With RPBE-D3//r2SCAN+rVV10, we obtain for CH3F on F-terminated monoclinic HfO2(-111), 18.3 F per nm² (coverage 0.76 per nm², intact) (remark: not checked against measurements; the surface is metastable, as it has a lower form; a bond of the surface opens) an adsorption energy (negative if bound) of -0.31 eV. Calculations on pyrrole adsorbed on Si(100)-(2×1), with one OH and one H on each dimer, and every OH on the same side of the row (coverage 0.85 per nm², intact) with RPBE-D3//r2SCAN+rVV10 (remark: not checked against measurements) yield an adsorption energy (negative if bound) of -0.56 eV. With ωB97M-V//r2SCAN+rVV10, we obtain for Zr(NEtMe)4 adsorbed on amorphous SiO2 with 4.1 Si-CH3 per nm² (coverage 0.69 per nm², intact) (remark: not checked against measurements; one small patch, and a learned potential made the glass) an adsorption energy (negative if bound) of -1.00 eV. Calculations on GeCl4 adsorbed on fluorinated α-Al2O3(0001), with 15.3 bridging F per nm² (coverage 0.73 per nm², intact) with RPBE-D3//r2SCAN+rVV10 (remark: not checked against measurements) yield an adsorption energy (negative if bound) of -0.35 eV. Calculations on MoH2Cp2 adsorbed on Mo(110) precovered with 11.4 H per nm² (1.75 nm² cell) with RPBE//rev-vdW-DF2 (remark: the same calculation in rev-vdW-DF2 missed its lab check on clean surfaces; an adsorbed state may be short-lived) yield an adsorption energy E_ads (negative = bound) of -1.05 eV. Calculations on N2H4 adsorbed on the N/Ti-terminated TiN(100) surface with RPBE//rev-vdW-DF2 (remark: the same calculation in rev-vdW-DF2 missed its lab check) yield an adsorption energy E_ads (negative = bound) of -0.27 eV and a reaction energy of formation from gaseous NH3 and gaseous H2 of 1.74 eV. With rev-vdW-DF2, we obtain for N-precovered Rh(111) (6.0 N per nm²) with adsorbed PF3 (1.01 nm² cell) (remark: this method missed its lab check on clean surfaces; the layer rearranges into a lower form than its reference) an adsorption energy E_ads (negative = bound) of -1.71 eV and an adsorption energy relative to that on the clean surface (positive = destabilized) of 0.11 eV.